- pristine Co(0001), surface Co atom (bonded to 9 Co, and to Cl of the adsorbate; level with the adsorbate-free surface's top heavy atom; one of 3 alike) beside reacted MoO2Cl2 (split into ClMoO2 (on Co) and Cl (on Co)), at a coverage of 1.19/nm²: r2SCAN ΔSCF on r2SCAN+rVV10 geometries (remark: its lab check passed, but had no case like this; its calibration, in a metal, may not carry over; other products may be lower; about the mean of a spin-split line) Co 2p3/2 BE (vs. E_F, one-point calibration to experiment) 778.26 eV
- bare CoSi2(111), ending in a Si-Co-Si trilayer, surface Co atom (bonded to 7 Si, and to C of the adsorbate; 0.2 Å below the adsorbate-free surface's top heavy atom) beside intact adsorbed Mo(CO)6, coverage 0.91 per nm²: PBEsol ΔSCF on r2SCAN+rVV10 geometries (remark: its lab check passed, but had no case like this; its calibration, in a metal, may not carry over; at best metastable, as a reacted form is lower) Co 2p3/2 BE (vs. E_F, one-point calibration to experiment) 779.00 eV